First-principles data

HfZrO4 (Pc), Ti on Hf's site, net spin 1 μB at charge -1 and 2 μB at charge -2; HISS; mass-weighted displacement ΔQ between the charge states (-1/-2) 1.48 amu^½ Å; largest displacement of an atom between the charge states (-1/-2) 0.15 Å